First-principles data

optB88-vdW//rev-vdW-DF2 gives the reaction Rh(hfac)(CO)2(g) → RhF3(s) + 4 C(s) + CHF3(g) + 2 CO2(g) (hfac: hexafluoroacetylacetonate) (remark: this method missed its lab check, putting depositions too far uphill) an E_elec(products) − E_elec(reactants) of -2.77 eV, a ΔG_rxn (200 °C, each gas at 1 bar) of -3.82 eV, a ΔG_rxn (300 °C, each gas at 1 bar) of -4.02 eV and a ΔG_rxn (400 °C, each gas at 1 bar) of -4.22 eV.

r2SCAN+rVV10 gives the reaction Ru(tmm)(CO)3 → Ru(tmm)(CO)2* + CO* (Ru(tmm)(CO)3 = tricarbonyl(trimethylenemethane)ruthenium) at a full inhibitor layer of trimethoxy(propyl)silane (bound by Si(nPr)(OMe)3 → SiC6H15O3* + ½ H2; 1.9 per nm²) on clean Ru(0001) (simulation cell cross-section 1.57 nm²) (remark: the inhibitors move aside, over an unknown barrier) a shorter reacting Ru–C bond distance at the saddle point of 1.87 Å, a longer of the two Ru-C distances involved in the reaction at the transition state of 2.68 Å and a reacting Ru–Ru distance in the transition state of 2.79 Å.

B2GP-PLYP-D3(BJ)//ωB97X-D3(BJ) gives the electron-attachment-induced fragmentation of vapor-phase HfHCl₂ into HfCl₂⁻ and neutral H (remark: not checked against measurements) a thermodynamic threshold energy at 0 K of 1.62 eV.

r2SCAN predicts that the recoil ejection of Cl from the surface of hydroxylated monoclinic HfO2(-111), with 2.3 terminal OH and 2.3 bridging OH per nm², then modified (OH replaced by Cl: 0.8 per nm²) (outermost surface Cl, 3-fold coordinated to Hf, kicked straight out along the normal, lateral cell area 1.31 nm², 0 K) (remark: not checked against measurements) has a rigid dissociation energy for loss of neutral Cl (no atoms relaxed) of 5.51 eV.

harmonic transition-state theory on RPBE//rev-vdW-DF2 gives the reaction CoCp2* → Co(Cp)* + (Cp)* on Al/Co-terminated CoAl(110) (remark: the saddle has no imaginary mode on a rigid slab; DFT didn't follow the whole path) a log10 of the reactive sticking coefficient at 300 °C of -14.9.

PBE0-D3(BJ) predicts that the gas-phase reaction Al(CH3O)(CH3)2 → AlH(CH3)2 + HCHO (remark: the same calculation in ωB97M-V missed its lab check) has a reaction enthalpy ΔrH at T = 298 K of 231.9 kJ mol⁻¹ and an entropy of reaction at 298 K and 1 bar of 145 J/(mol K).

HSE06 gives sulfur on the oxygen site in m-ZrO₂ (most stable configuration of each charge state) (remark: not checked against measurements) a thermodynamic transition level ε(+2/0) relative to the valence band maximum at a hydrostatic volumetric strain of -1.5% of 2.134 eV, a thermodynamic transition level ε(+2/0) relative to the valence band maximum at a hydrostatic volumetric strain of +1.5% of 2.204 eV, an ε(+2/0) − E_VBM at -2% biaxial (001) strain of 2.330 eV, an ε(+2/0) − E_VBM at +2% biaxial (001) strain of 2.092 eV, a CTL (+2/0) referenced to the valence band edge at -1% strain, uniaxial loading along [100] of 2.166 eV and a CTL (+2/0) referenced to the valence band edge at +1% strain, uniaxial loading along [100] of 2.169 eV.

G₀W₀@r2SCAN + r2SCAN relaxation energies gives tantalum on the gallium site in CuAu-I GaAlAs₂ (chemically ordered alloy) (remark: spin-orbit coupling matters here, and is left out; less sure for a partly filled d or f shell; not converged with the cell's size; not checked against measurements) a (2+/+) double donor level above the valence band of 0.49 eV.

HSE06-D3(BJ) on r2SCAN+rVV10 geometries predicts that an α-In₂Se₃ bilayer with outward-facing fourfold-coordinated sides along the AbBcA BaCcB → AbBcA CbAaC sliding path (ε_biaxial = +1%, registry given bottom first, anions in caps) (remark: not checked against measurements) has a change in the electrostatic potential discontinuity, top-side minus bottom-side vacuum of -24.2 mV and a half the magnitude of the change in 2D out-of-plane polarization on switching of 0.107 pC/m.

r2SCAN+rVV10 predicts that tBuOH adsorbed on amorphous SiO2 with 4.1 OH per nm² (intact molecule, surface coverage 0.69 nm^-2) (remark: this method missed its lab check; one small patch, and a learned potential made the glass; the surface is metastable, as it has a lower form) has an adsorption energy, negative when adsorption is favourable of -1.16 eV.

LAK on r2SCAN geometries predicts that a Ga atom (bonded to 4 O; 3.46 Å from the defect) at interstitial H (charge +1; as a hydroxyl; nearest metals Ga at 2.3 Å, Zn at 2.4 Å, Ga at 2.5 Å, Ga at 2.9 Å and In at 3.3 Å) in amorphous In-Ga-Zn-O (In:Ga:Zn = 2:1:2) (remark: such values missed their lab check; a learned potential made the glass; includes a lasting rearrangement of the glass) has a C_Q (e²qQ/h) of ⁷¹Ga of -10.2 MHz.

B3LYP-D4/C-PCM predicts that the first intermediate in the aqueous cleavage of the Si-N bond of SiH(NH2)2-NHSiH3 (a cluster model of hydrogen-rich nitride or polysilazane) by acid hydrolysis with H3O⁺ (3 further explicit waters, etchant at 1 mol/L, associative path; at this point: adduct) has a Si–N distance to the leaving group of 1.728 Å, a new Si–O bond length of 1.896 Å and an angle of the new bond relative to the bond to the leaving group of 90 degrees.

rev-vdW-DF2 predicts that the reaction Ni(CH2CHCH)* → Ni* + CH2CHCH* on Al/Ni-terminated NiAl(110) (remark: this method puts whole depositions too far uphill) has a ΔE_rxn (species adsorbed separately) of 0.49 eV.

r2SCAN+rVV10 + harmonic transition-state theory on rescaled r2SCAN geometries and vibrations predicts that diffusion of interstitial hydrogen in hexagonal TaN (P-62m) (over-barrier hopping only, along [001], where diffusion is fastest) (remark: not checked against measurements) has a base-10 logarithm of the diffusivity D (m²/s) at 100 °C of -38.5, a base-10 logarithm of the diffusivity D (m²/s) at 400 °C of -23.9, a base-10 logarithm of the diffusivity D (m²/s) at 800 °C of -17.1, an activation energy for diffusion from the Arrhenius slope at 400 °C of 2.44 eV and a log10 of the diffusion pre-exponential factor D0 (m²/s) at 400 °C of -5.6.

HSE06 on r2SCAN+rVV10 geometries predicts that Pb-doped polar orthorhombic Hf₀.₅Zr₀.₅O₂ (Pca2₁) with Pb on 6.25% of cation sites and charge-compensating vacancies on 3.12% of O sites (σ = 0, one Hf₁₅Zr₁₅Pb₂O₆₂ SQS supercell, coherent polarization reversal with polar/spacer layer exchange) has a computed band gap (at the transition state) of 4.15 eV.

scalar-relativistic r2SCAN predicts that an isolated neutral Fe–Co atom pair (lowest-lying electronic state obtained) has an energy of the highest occupied orbital at an internuclear distance of 2 Å of -4.31 eV.